Calculated properties

Compound	Theory	Remark	Reaction energy (each species adsorbed separately) [eV]
decomposition of surface-bound CHNH$_{2}$ to surface-bound CNH$_{2}$ and hydrogen adatom on Mo(111)	RPBE//rev-vdW-DF2	not checked against measurements	-0.53
CH$_{3}$C(O)CC(CH$_{3}$)O* + O* → CH$_{3}$C(O)CC(CH$_{2}$)O* + OH* step on the (211) surface of Ir	rev-vdW-DF2	not checked against measurements	0.17